r²SCAN gives spinel Co3S4 a heat of formation of -0.54 eV atom⁻¹. As measured, it has a formation enthalpy of -359.2 kJ/mol (298 K).
r²SCAN predicts that SmAgUO5 in C2/m (remark: 4f moments left out; the magnetic order is undecided) has a site magnetic moment (max.) of 0.69 μ_B, a magnetization of 0.00 T, a Fermi-level spin polarization magnitude of 100 % and a FM stabilisation energy against the most favourable competing order of 0.0 meV per magnetic atom.
r²SCAN gives trigonal Al4Zn2CuPd3Fe2 in P-3m1 a site magnetic moment (max.) of 2.08 μ_B, a magnetization of 0.00 T, a Fermi-level spin polarization magnitude of 0.00 % and a FM stabilisation energy against the most favourable competing order of -65.4 meV per magnetic atom.
r²SCAN predicts that orthorhombic Co3Se4 in Cmmm has a calculated density of 6.37 g/cm³, a signed distance to the hull of all other phases (positive above) of 153 meV atom⁻¹, an atomization energy per atom of 3.66 eV atom⁻¹ and a DOS at EF of 0.56 per eV per atom. In experiments on Co3Se4 (bornhardtite, Fd-3m), the density is 6.166 g/cm³ (calculated from X-ray cell).
r2SCAN+rVV10 gives tetragonal Cu4NiP2 in I4/m a calculated energy band gap of 0.00 eV.
r2SCAN+rVV10 gives tetragonal Sc2CuTe2F4 in I4mm a heat of formation of -2.74 eV atom⁻¹.
r²SCAN predicts that hexagonal Pd3Sc7H8 in P6_3mc has a magnetic moment per atom of 0.00 Bohr magnetons per atom.
PBEsol predicts that orthorhombic SnTl2S2 in Fddd has a volume per atom of 27.8 A^3/atom.
r²SCAN predicts that orthorhombic MoCrYN4 in Pmmn has a magnetic moment per atom of 0.00 Bohr magnetons per atom.
r2SCAN+U+rVV10 predicts that CoHfSnO6 in P321 has a site magnetic moment (max.) of 0.96 μ_B, a magnetization of 0.00 T and a FM stabilisation energy against the most favourable competing order of -6 meV per magnetic atom.
r²SCAN gives Ba3RhAs3 in P21/m (no spin) a volume per atom of 31.8 A^3/atom.
r²SCAN predicts that tetragonal AgBBr4 in I-4 has a heat of formation of -0.52 eV atom⁻¹.
r2SCAN+U gives LiMgZnCoMn2O8 in Pmn21 a modulus of rigidity (G) of 80 GPa and a modulus of elasticity in tension of 206 GPa.
r²SCAN gives monoclinic ZrGaAuO4 in P2/c a magnetic moment per atom of 0.00 Bohr magnetons per atom.
r²SCAN predicts that orthorhombic Fe6MnSi in Cmmm has a magnetic moment per atom of 1.24 Bohr magnetons per atom.
r²SCAN gives Nb3N2 in P6322 a volume per atom of 12.7 A^3/atom.